Computed values

| formula | case | method | remark | result |
|---|---|---|---|---|
| isolated neutral Ar–Sn diatomic system | lowest electronic state found, head-on collision, by centre-of-mass energy | scalar-relativistic r²SCAN | not checked against measurements | minimum internuclear distance at a collision energy of 1 eV 2.304 Å; minimum internuclear distance at a collision energy of 3 eV 2.036 Å; minimum internuclear distance at a collision energy of 10 eV 1.724 Å; minimum internuclear distance at a collision energy of 30 eV 1.434 Å; minimum internuclear distance at a collision energy of 100 eV 1.109 Å; minimum internuclear distance at a collision energy of 300 eV 0.833 Å |
| hydroxylated monoclinic HfO2(-111), with 2.3 terminal OH and 2.3 bridging OH per nm² | reaction O-H* + Hf(NEtMe)4 → O-Hf(NEtMe)3* + HNEtMe (first ligand exchange), 1.31 nm² cell | r²SCAN+rVV10 | - | Hf-O bond length of the newly formed bond in the product 1.91 Å |
| P42/nmc tetragonal ZrO2 containing 6.25% titanium on the metal sites | clamped to the polar phase's (111) plane at +1% biaxial strain, in its own lowest orientation, one quasi-random Zr30Ti2O64 cell | r²SCAN | not checked against measurements; the tetragonal cell is distorted, and is tetragonal only on average | average ion-clamped dielectric constant ε_∞ 5.10 |
| gaseous In(vinyl) | name: vinylindium | CCSD(T)//ωB97X-D3(BJ) | not checked against measurements | first vertical ionization energy 7.77 eV; adiabatic IE 7.56 eV; EA_v 0.14 eV; adiabatic electron affinity E_ea 0.24 eV; E(neutral) − E(anion) at the anion's equilibrium geometry 0.24 eV |